DFT results

r²SCAN+rVV10 run on Al2O3-doped La2O3 glass (16 mol% Al2O3) (remark: a learned potential made the glass; this method failed its lab check; its conductivities tend to be low) finished: kAF (T = 100 K) = 0.419 W m-1 K-1, kAF (T = 150 K) = 0.546 W m-1 K-1, kAF (T = 200 K) = 0.624 W m-1 K-1, kAF (T = 250 K) = 0.674 W m-1 K-1, kAF (T = 400 K) = 0.745 W m-1 K-1, kAF (T = 500 K) = 0.764 W m-1 K-1
r²SCAN+rVV10 run on In2O3-doped ZnO glass (23.5 mol% In2O3) (remark: a learned potential made the glass; this method failed its lab check; its conductivities tend to be low) finished: kAF (T = 100 K) = 0.459 W m-1 K-1, kAF (T = 150 K) = 0.587 W m-1 K-1, kAF (T = 200 K) = 0.672 W m-1 K-1, kAF (T = 250 K) = 0.729 W m-1 K-1, kAF (T = 400 K) = 0.814 W m-1 K-1, kAF (T = 500 K) = 0.839 W m-1 K-1
r²SCAN+rVV10 run on Te72In16P12 glass (remark: a learned potential made the glass; this method failed its lab check; its conductivities tend to be low) finished: kAF (T = 600 K) = 0.131 W m-1 K-1
r²SCAN+rVV10 run on SiO2-La2O3-Al2O3 glass (molar ratio 67.5:23.8:8.6) (remark: a learned potential made the glass; this method failed its lab check; its conductivities tend to be low) finished: kAF (T = 100 K) = 0.359 W m-1 K-1, kAF (T = 150 K) = 0.477 W m-1 K-1, kAF (T = 200 K) = 0.559 W m-1 K-1, kAF (T = 250 K) = 0.617 W m-1 K-1, kAF (T = 400 K) = 0.718 W m-1 K-1, kAF (T = 500 K) = 0.753 W m-1 K-1
r²SCAN+rVV10 run on Ta2O5-HfO2-Al2O3 glass (molar ratio 70.2:24.6:5.3) (remark: a learned potential made the glass; this method failed its lab check; its conductivities tend to be low) finished: kAF (T = 600 K) = 0.784 W m-1 K-1
r²SCAN+rVV10 run on B0.67N0.09H0.24 glass (ρ = 1.426 g/cm³) (remark: a learned potential made the glass; this method failed its lab check; its conductivities tend to be low) finished: kAF (T = 600 K) = 0.827 W m-1 K-1
r²SCAN+rVV10 run on Ge32Se31Te21Sb16 glass (remark: a learned potential made the glass; this method failed its lab check; its conductivities tend to be low) finished: kAF (T = 600 K) = 0.171 W m-1 K-1
r²SCAN+rVV10 run on amorphous Al39Ba25Zr20Si16 oxide (remark: a learned potential made the glass; this method failed its lab check; its conductivities tend to be low) finished: kAF (T = 100 K) = 0.347 W m-1 K-1, kAF (T = 150 K) = 0.473 W m-1 K-1, kAF (T = 200 K) = 0.562 W m-1 K-1, kAF (T = 250 K) = 0.626 W m-1 K-1, kAF (T = 400 K) = 0.731 W m-1 K-1, kAF (T = 500 K) = 0.765 W m-1 K-1
r²SCAN+rVV10 run on amorphous Zr50La30Hf20 oxide (remark: a learned potential made the glass; this method failed its lab check; its conductivities tend to be low) finished: kAF (T = 600 K) = 0.973 W m-1 K-1
r²SCAN+rVV10 run on Lu40O60 glass (remark: a learned potential made the glass; this method failed its lab check; its conductivities tend to be low) finished: kAF (T = 100 K) = 0.406 W m-1 K-1, kAF (T = 150 K) = 0.532 W m-1 K-1, kAF (T = 200 K) = 0.622 W m-1 K-1, kAF (T = 250 K) = 0.683 W m-1 K-1, kAF (T = 400 K) = 0.776 W m-1 K-1, kAF (T = 500 K) = 0.803 W m-1 K-1
r²SCAN+rVV10 run on SnO2-GeO2-ZnO glass (molar ratio 65:22:13) (remark: a learned potential made the glass; this method failed its lab check; its conductivities tend to be low) finished: kAF (T = 600 K) = 0.813 W m-1 K-1
r²SCAN+rVV10 run on Al2O3-SiO2-BaO-SrO glass (molar ratio 50.4:24.1:18:7.5) (remark: a learned potential made the glass; this method failed its lab check; its conductivities tend to be low) finished: kAF (T = 100 K) = 0.423 W m-1 K-1, kAF (T = 150 K) = 0.623 W m-1 K-1, kAF (T = 200 K) = 0.768 W m-1 K-1, kAF (T = 250 K) = 0.872 W m-1 K-1, kAF (T = 400 K) = 1.05 W m-1 K-1, kAF (T = 500 K) = 1.10 W m-1 K-1
r²SCAN+rVV10 run on Hf0.44Zr0.35Y0.21O1.68N0.15 glass (remark: a learned potential made the glass; this method failed its lab check; its conductivities tend to be low) finished: kAF (T = 100 K) = 0.432 W m-1 K-1, kAF (T = 150 K) = 0.604 W m-1 K-1, kAF (T = 200 K) = 0.730 W m-1 K-1, kAF (T = 250 K) = 0.819 W m-1 K-1, kAF (T = 400 K) = 0.959 W m-1 K-1, kAF (T = 500 K) = 1.00 W m-1 K-1
r²SCAN+rVV10 run on amorphous Si80P20 oxide (remark: a learned potential made the glass; this method failed its lab check; its conductivities tend to be low) finished: kAF (T = 600 K) = 1.05 W m-1 K-1
r²SCAN+rVV10 run on Al2O3-HfO2-SiO2 glass (molar ratio 61.3:19.4:19.4) (remark: a learned potential made the glass; this method failed its lab check; its conductivities tend to be low) finished: kAF (T = 100 K) = 0.454 W m-1 K-1, kAF (T = 150 K) = 0.721 W m-1 K-1, kAF (T = 200 K) = 0.933 W m-1 K-1, kAF (T = 250 K) = 1.09 W m-1 K-1, kAF (T = 400 K) = 1.36 W m-1 K-1, kAF (T = 500 K) = 1.45 W m-1 K-1
r²SCAN+rVV10 run on SiO2-SrO-CaO glass (molar ratio 60:24:16) (remark: a learned potential made the glass; this method failed its lab check; its conductivities tend to be low) finished: kAF (T = 600 K) = 0.807 W m-1 K-1